{"formula": "ordered Hf0.6Zr0.4O2", "sg": "#139", "case": "+3% biaxial strain in the (001) plane, other dimensions held", "xc": "MACE-MPA-0 (machine-learned potential)", "E_strain [meV atom⁻¹]": 36.86, "average of the two in-plane principal stresses (tension taken as positive) [GPa]": 16.69}
{"formula": "AlB5N6", "sg": "Amm2", "case": "at 6 GPa", "xc": "rev-vdW-DF2", "mean atomic volume [Å³ per atom]": 8.8}